W (110) (Im3̄m) covered by RuO₂ (100) (P4₂/mnm) | r2SCAN+rVV10 | work of interfacial separation: 4.94 J m⁻² | smallest cross-interface atomic separation: 2.04 angstrom | contact potential: 0.79 eV
P4/mbm Nb3B2(110) on P-4m2 InGaSb2(100) [zincblende (110)] | r2SCAN+rVV10 (remark: this method failed a lab check: work of separation) | work of interfacial separation: 2.45 J m⁻²
Fd-3m ScNi2(111) on P-3m1 CaMg2Bi2(0001) | r2SCAN+rVV10 (remark: this method failed a lab check: work of separation) | work of interfacial separation: 2.30 J m⁻²
Li₂Te (110) (Fm3̄m) covered by ZrO₂ (100) (P4₂/nmc) | r2SCAN+rVV10 | work of interfacial separation: 1.09 J m⁻² | smallest cross-interface atomic separation: 1.87 angstrom | dipole potential step across the interface: -1.41 eV
Ru₇B₃ (0001) (P6₃mc) covered by Cu (111) (Fm3̄m) | r2SCAN+rVV10 | work of interfacial separation: 3.86 J m⁻² | smallest cross-interface atomic separation: 2.46 angstrom | contact potential: 0.30 eV
ScGe (111) (Cmcm) covered by TaSb₂ (001) (C2/m) | r2SCAN+rVV10 | work of interfacial separation: 2.53 J m⁻² | smallest cross-interface atomic separation: 2.59 angstrom | contact potential: -0.38 eV
InGaN₂ (100) (Pmc2₁) [wurtzite (11-20)] covered by Zn₂SnO₄ (101) (Imma) [spinel (111)] | r2SCAN+rVV10 | work of interfacial separation: 1.81 J m⁻² | smallest cross-interface atomic separation: 1.89 angstrom | dipole potential step across the interface: -0.96 eV
CdS (100) (F4̄3m) covered by Rh (100) (Fm3̄m) | r2SCAN+rVV10 (remark: this method failed a lab check: work of separation) | work of interfacial separation: 2.85 J m⁻²
Mg₄Ta₂O₉ (0001) (P3̄c1) covered by CdTe (111)B (F4̄3m) | r2SCAN+rVV10 | work of interfacial separation: 0.92 J m⁻² | smallest cross-interface atomic separation: 2.29 angstrom | dipole potential step across the interface: 0.99 eV
LaRh₂ (111) (Fd3̄m) covered by MoC (101̄0) (P6̄m2) | r2SCAN+rVV10 | work of interfacial separation: 3.70 J m⁻² | smallest cross-interface atomic separation: 2.03 angstrom | contact potential: 2.58 eV
GeS (001) (Pnma) covered by Si (100) (Fd3̄m) | r2SCAN+rVV10 | work of interfacial separation: 1.11 J m⁻² | smallest cross-interface atomic separation: 2.13 angstrom | dipole potential step across the interface: 0.17 eV
CoAl (110) bonded to C (001) (diamond structure) | r2SCAN+rVV10 (remark: this method failed its lab check) | work of separation (WoS): 3.34 J m⁻² | work of adhesion Wad (at most 2γ_metal): 3.34 J m⁻² | contact angle: 75 °
Pmn21 WTe2(001) on Pm-3m NdHg(111) | r2SCAN+rVV10 | work of interfacial separation: 1.15 J m⁻² | smallest cross-interface atomic separation: 2.99 angstrom | contact potential: 2.00 eV
CuBS₂ (110) (I4̄2d) covered by CaPtO₃ (010) (Cmcm) | r2SCAN+rVV10 | work of interfacial separation: 0.83 J m⁻² | smallest cross-interface atomic separation: 1.43 angstrom | dipole potential step across the interface: 2.28 eV
Bi₄Te₃ (101̄4) (R3̄m) covered by La₂GeI₂ (0001) (R3̄m) | r2SCAN+rVV10 | work of interfacial separation: 0.19 J m⁻² | smallest cross-interface atomic separation: 3.87 angstrom | dipole potential step across the interface: 0.37 eV
P63/mmc C(0001) on P312 SrGeTeO6(11-22) | r2SCAN+rVV10 (remark: this method failed a lab check: work of separation) | work of interfacial separation: 0.24 J m⁻²
SrTiO₃ (100) (Pm3̄m) covered by PbS (100) (Fm3̄m) | r2SCAN+rVV10 | work of interfacial separation: 0.62 J m⁻² | smallest cross-interface atomic separation: 2.62 angstrom | dipole potential step across the interface: -0.06 eV
PbTiO₃ (100) (P4mm) covered by TaB (010) (Cmcm) | r2SCAN+rVV10 (remark: this method failed a lab check: work of separation) | work of interfacial separation: 3.33 J m⁻²
Fm-3m Co2MnSi(110) on Pnma Sr3SiO(100) | r2SCAN+rVV10 (remark: this method failed a lab check: work of separation) | work of interfacial separation: 1.13 J m⁻²
Tl (0001) bonded to SrO (001) (rock salt structure) | r2SCAN+rVV10 (remark: this method failed a lab check: a work of adhesion's change between two substrates) | work of separation (WoS): 0.56 J m⁻² | work of adhesion Wad (at most 2γ_metal): 0.56 J m⁻² | contact angle: 79 °
Zn (0001) bonded to AlN (112̄0) (wurtzite structure) | r2SCAN+rVV10 (remark: this method failed its lab check) | work of separation (WoS): 1.20 J m⁻² | work of adhesion Wad (at most 2γ_metal): 1.15 J m⁻² | contact angle: 0 °
ZnSnP₂ (110) (I4̄2d) covered by LaOF (100) (P4/nmm) | r2SCAN+rVV10 | work of interfacial separation: 1.29 J m⁻² | smallest cross-interface atomic separation: 2.06 angstrom | dipole potential step across the interface: -2.81 eV
YPtSb (110) (F4̄3m) covered by Ru (0001) (P6₃/mmc) | r2SCAN+rVV10 (remark: this method failed a lab check: work of separation) | work of interfacial separation: 3.04 J m⁻²
CuBS₂ (103) (I4̄2d) covered by Sb (0001) (R3̄m) | r2SCAN+rVV10 (remark: this method failed a lab check: work of separation) | work of interfacial separation: 0.41 J m⁻²
BaBr₂ (001) (Pnma) covered by WN (0001) (P6̄m2) | r2SCAN+rVV10 (remark: this method failed a lab check: work of separation) | work of interfacial separation: 0.78 J m⁻²
CuGaS₂ (110) (I4̄2d) covered by NiSb (101̄0) (P6₃/mmc) | r2SCAN+rVV10 (remark: this method failed a lab check: work of separation) | work of interfacial separation: 0.78 J m⁻²
InSbS₃ (001) (Pnma) covered by BaZnOS (010) (Cmcm) | r2SCAN+rVV10 | work of interfacial separation: 0.33 J m⁻² | smallest cross-interface atomic separation: 2.85 angstrom | dipole potential step across the interface: -0.21 eV
SrTa₂O₆ (100) (Pnma) covered by Pb₂O₃ (100) (P2₁/c) | r2SCAN+rVV10 | work of interfacial separation: 0.83 J m⁻² | smallest cross-interface atomic separation: 2.44 angstrom | dipole potential step across the interface: 0.19 eV
Cu₂GeSe₃ (010) (Cc) covered by ZrRu (110) (Pm3̄m) | r2SCAN+rVV10 (remark: this method failed a lab check: work of separation) | work of interfacial separation: 2.66 J m⁻²
CuAu (101) bonded to TiSi₂ (111) (C54 structure) | r2SCAN+rVV10 | work of separation (WoS): 2.38 J m⁻² | work of adhesion Wad (at most 2γ_metal): 2.38 J m⁻² | contact angle: 46 ° | equilibrium interfacial distance d0: 1.47 angstrom
Ba₃V₂O₈ (0001) (R3̄m) covered by LaYO₃ (110) (Pnma) | r2SCAN+rVV10 | work of interfacial separation: 1.23 J m⁻² | smallest cross-interface atomic separation: 2.48 angstrom | dipole potential step across the interface: 1.43 eV
Pm-3m RuAl(111) on P21/m MoTe2(001) | r2SCAN+rVV10 | work of interfacial separation: 2.04 J m⁻² | smallest cross-interface atomic separation: 2.59 angstrom | contact potential: -0.35 eV